Computed values

DFT (LDA) run on wurtzite GaN with Zn on 16.7% of the cation sites and Si on 16.7% of the cation sites, (0001) film at +2% biaxial strain, one quasi-random Ga32Zn8Si8N48 cell, uniform polarization reversal through the layered hexagonal structure (remark: not checked against measurements) finished: ferroelectric switching barrier = 466.8 meV per formula unit, total energy change on polarization reversal with the dopant configuration frozen = 1.5 meV per formula unit, c-axis spontaneous polarization, half the polarization change on switching = 132.0 μC cm⁻²